compound	symmetry	system	functional	remark	specific surface energy [J/m2]
LiNiPdSb	P4/nmm, no. 129	(100) surface, non-spin-polarized	DFT-PBEsol	-	0.97
Ba2HgGe	Fm-3m, no. 225	(111) surface	DFT-r2SCAN	-	0.48
Re2Os	P6_3/mmc, no. 194	(20-21) surface	r²SCAN+rVV10	-	3.64
Li2In4AlAs3Se4	Cmc2_1, no. 36	(010) surface	r²SCAN+rVV10	-	0.30
NH4WO3	P-4m2, no. 115	(110) surface	DFT-r2SCAN	-	0.78
Gd2Fe3Ni7	P2/m, no. 10	(10-3) surface	DFT-r2SCAN	-	2.02
cesium zinc trifluoride	P6_3/mmc, no. 194	(11-20) surface	DFT-r2SCAN	-	0.50
Ti5In3	P6_3/mcm, no. 193	(10-11) surface	DFT-r2SCAN	-	1.44
Ba2GaPSe2	Pnma, no. 62	(101) surface	DFT-r2SCAN	-	0.50
half-Heusler titanium cobalt antimonide	-	(331) surface, non-spin-polarized	DFT-r2SCAN	may be polar	2.08
actinium oxide	C2/m, no. 12	(100) surface	DFT-PBEsol	-	0.80
RbKAuSb	Pmmn, no. 59	(010) surface	r²SCAN+rVV10	-	0.28